{"formula": "free pair of neutral osmium and lead atoms", "case": "lowest electronic state found, spin-unrestricted", "xc": "scalar-relativistic MP2", "remark": "less sure, as one determinant describes the pair poorly; unlike r2SCAN's", "twice the total spin projection (2S_z) at 2.4 Å": 0.00}
{"formula": "amorphous Ga-Zn-O with Ga:Zn = 2:1", "case": "O atom (neighbours Ga at 1.87 Å (which has 3 O), Ga at 1.87 Å (4 O), Ga at 1.93 Å (4 O); 3.18 Å from the defect) at an O vacancy (charge +1; the missing O was bonded to 2 Ga and 1 Zn; nearest metals Zn at 1.9 Å, Ga at 1.9 Å, Ga at 2.5 Å, Ga at 3.1 Å and Ga at 3.2 Å)", "xc": "r2SCAN meta-GGA", "remark": "a learned potential made the glass; this form is never the stable one in HSE06", "s-orbital spin population in the atom's PAW sphere [electrons]": 0.008, "p-electron spin moment of the atom within its PAW sphere [electrons]": 0.048}
{"formula": "gaseous Ru(allyl)Br(CO)2", "case": "name: (allyl)bromodicarbonylruthenium", "xc": "ωB97M-V without VV10//ωB97X-D3(BJ)", "remark": "not checked against measurements", "orientationally averaged static electronic polarizability [Å3]": 18.5}
{"formula": "Rh", "sg": "Fm-3m", "case": "cleavage through a sheet of interstitial H in the (111) plane, 4.0 H per nm² or 1 per 4 primitive cells of the plane, neutral cell, cut between atomic planes 2.19 Å apart", "xc": "r2SCAN meta-GGA", "decohesion energy without relaxation at a separation of 0.25 Å beyond the equilibrium interplanar spacing [J m-2]": 0.424, "decohesion energy without relaxation at a separation of 0.45 Å beyond the equilibrium interplanar spacing [J m-2]": 1.030, "decohesion energy without relaxation at a separation of 0.65 Å beyond the equilibrium interplanar spacing [J m-2]": 1.649, "decohesion energy without relaxation at a separation of 0.9 Å beyond the equilibrium interplanar spacing [J m-2]": 2.322, "decohesion energy without relaxation at a separation of 1.4 Å beyond the equilibrium interplanar spacing [J m-2]": 3.235, "decohesion energy without relaxation at a separation of 2.2 Å beyond the equilibrium interplanar spacing [J m-2]": 3.852}
{"formula": "hydroxylated α-Al2O3(0001) surface with 15.3 bridging OH groups per nm²", "case": "band of the antisymmetric C-H stretch of CH3 bonded to Si (6 modes per cell) at the reacting site after the step O-H* + SiMe3Cl → O-SiMe3* + HCl, 1.4 nm² cell", "xc": "DFT (PBEsol)", "remark": "such values missed their lab check in r2SCAN+rVV10; the product may have lower forms", "harmonic freq. (intensity-weighted avg.) [cm⁻¹]": 3026}
{"formula": "aluminum nitride (AlN)", "case": "hydrogen–hydrogen complex (H_i–H_i), in its lowest form at each charge", "xc": "HSE06 hybrid DFT", "remark": "the pair may not be bound; not checked against measurements", "change in charged-state formation energy at EF = VBM, q = -2, hydrostatic ΔV/V = -1.5% [meV]": 162, "change in charged-state formation energy at EF = VBM, q = -2, hydrostatic ΔV/V = +1.5% [meV]": -163, "strain-induced shift in formation energy under -2% in-plane biaxial strain on (001), q = -2, EF = E_VBM [meV]": 499, "strain-induced shift in formation energy under +2% in-plane biaxial strain on (001), q = -2, EF = E_VBM [meV]": -563, "strain-induced shift in formation energy for the lowest-energy defect orientation, uniaxial stress along [100], -1% strain, q = -2, EF = E_VBM [meV]": 104, "strain-induced shift in formation energy for the lowest-energy defect orientation, uniaxial stress along [100], +1% strain, q = -2, EF = E_VBM [meV]": -103}
{"formula": "a-SiN:H with 20 at.% H (Si44N62H26 model)", "case": "one CO2 molecule, at one cell's lowest site, centred 2.26 Å from the nearest atom of the undisturbed glass, closest contact O to H 2.23 Å, at rest", "xc": "r²SCAN+rVV10", "remark": "the glass is a bond-switching model; for the intact gas, which may also react with the glass", "7th largest harmonic wavenumber of the guest species with the host immobilized [cm⁻¹]": 70, "8th largest harmonic wavenumber of the guest species with the host immobilized [cm⁻¹]": 60, "9th largest harmonic wavenumber of the guest species with the host immobilized [cm⁻¹]": 40}
{"formula": "gas-phase reaction SnMe3(NHEt) → SnMe3(NH2) + C2H4", "xc": "CCSD(T)//PBE0-D3(BJ)", "remark": "not checked against measurements", "single-step barrier height in enthalpy at 298 K [kJ/mol]": 257.0}